formula & symmetry & system & functional & result & measured \\
\hline
Ca3V2O8 & P21/c & temperature: 300 & Boltzmann equation in PET-MAD, on a structure that the potential relaxed and DFT didn't & average κ$_{L}$ at room temperature (MLIP, BTE) 2.97 W/(m K); MLIP-BTE lattice thermal conductivity κ$_{L}$ in the best-conducting direction at room temperature 3.84 W/(m K); phonon thermal conductivity κ$_{ph}$ in the direction where it is lowest, from the Boltzmann equation with an ML potential at room temperature 1.56 W/(m K); ratio of κ$_{L}$ along the most conductive direction to that along the least conductive at room temperature (Boltzmann transport, ML interatomic potential) 2.46; isotopically pure mean κ$_{L}$ at room temperature (MLIP, BTE) 2.98 W/(m K); phonon ⟨Γ/ω⟩ at room temperature (MLIP, BTE) 2.36 % & Ca3V2O8 (R3c): thermal conductivity 0.014 W/(cm K) (single crystal) \\
hexagonal RhSn & P6/mmm & (0001) slab & r2SCAN & γ$_{surf}$ 1.29 J m-2 & - \\